missing O atom with S added, near the boundary of amorphous HfO$_2$ on amorphous In$_2$O$_3$, z = 0.6 Å into amorphous In$_2$O$_3$, with z = 0 at interface 1 | TASK (remark: one site in one model; a metastable level in HSE06; the glass itself may hold the carrier; the passivant doesn't stay bonded at the defect; includes a wider rearrangement of the stack; the same calculation in HSE06 missed its lab check) | transition level above valence band of amorphous In2O3 (+4/+3): 1.97 eV